MgNi2Al [P4/mmm] by MACE-MPA-0 (machine-learned potential) → Voigt–Reuss–Hill shear modulus 52.25 GPa, polycrystalline Young's modulus (Hill) 135.7 GPa, C11 152.4 GPa, C12 91.98 GPa, C13 96.58 GPa, C33 134.9 GPa